First-principles data

strontium hafnium tin oxide Sr2HfSnO6 (space group C2/m)
functional: DFT-LDA
modulus of rigidity (Hill average): 82.08 GPa
Young's modulus E in the Hill approximation: 213.0 GPa
Poisson's ratio from the Hill-averaged bulk and shear moduli: 0.297

titanium iridium silicide TiIrSi2 (space group P21/m)
functional: PET-MAD-S 1.6 (machine-learned potential)
modulus of rigidity (Hill average): 70.67 GPa
Young's modulus E in the Hill approximation: 186.3 GPa
Poisson's ratio from the Hill-averaged bulk and shear moduli: 0.318
polycrystalline P-wave velocity: 5.516 km/s
aggregate shear-wave velocity VS: 2.850 km/s
Debye temperature (elastic): 392.9 K

cobalt nickel iron nitride CoNiFe14N4 (space group I4/mmm)
functional: PET-OMat-S (machine-learned potential)
modulus of rigidity (Hill average): 35.60 GPa
Young's modulus E in the Hill approximation: 98.43 GPa
Γ-point frequency of the computational cell's topmost phonon branch: 604.2 cm^-1
CoFe7N2–NiFe7N2 mixing energy (P4/mmm endmembers as reference): 0.145 meV per atom

ilmenite-type NbNaO3
functional: r2SCAN+D3(BJ)
modulus of rigidity (Hill average): 45.40 GPa
Young's modulus E in the Hill approximation: 116.9 GPa
elastic stiffness c11: 221.0 GPa
elastic stiffness c12: 108.8 GPa
elastic stiffness c13: 36.53 GPa
elastic stiffness c33: 106.8 GPa

Hf2SiGeO8 (space group Cmmm)
functional: MACE-MPA-0 (machine-learned potential)
modulus of rigidity (Hill average): 115.6 GPa
Young's modulus E in the Hill approximation: 293.4 GPa
Γ-point frequency of the computational cell's topmost phonon branch: 802.2 cm^-1
Poisson's ratio from the Hill-averaged bulk and shear moduli: 0.269
polycrystalline P-wave velocity: 6.943 km/s
aggregate shear-wave velocity VS: 3.901 km/s

K6Cl5Br (space group P2/m)
functional: MACE-MPA-0 (machine-learned potential)
modulus of rigidity (Hill average): 9.03 GPa
Young's modulus E in the Hill approximation: 22.89 GPa
Poisson's ratio from the Hill-averaged bulk and shear moduli: 0.267
polycrystalline P-wave velocity: 3.742 km/s
aggregate shear-wave velocity VS: 2.109 km/s
Debye temperature (elastic): 216.7 K

Sn2Si3GeN8 (space group Pm)
functional: PET-MAD-S 1.6 (machine-learned potential)
modulus of rigidity (Hill average): 75.44 GPa
Young's modulus E in the Hill approximation: 194.1 GPa
Γ-point frequency of the computational cell's topmost phonon branch: 1015 cm^-1
SnGe2N4–SnSi2N4 mixing energy (Pm endmembers as reference): -12.64 meV per atom
Poisson's ratio from the Hill-averaged bulk and shear moduli: 0.286
hardness (Vickers, empirical estimate): 11.39 GPa

Ni-Pt-Fe compound Ni2PtFe3 (space group C2/m)
functional: PET-OMat-S (machine-learned potential)
modulus of rigidity (Hill average): 71.65 GPa
Young's modulus E in the Hill approximation: 187.5 GPa
Γ-point frequency of the computational cell's topmost phonon branch: 261.6 cm^-1
NiFe–PtFe mixing energy (R-3m endmembers as reference): -23.75 meV per atom
Poisson's ratio from the Hill-averaged bulk and shear moduli: 0.308
polycrystalline P-wave velocity: 4.872 km/s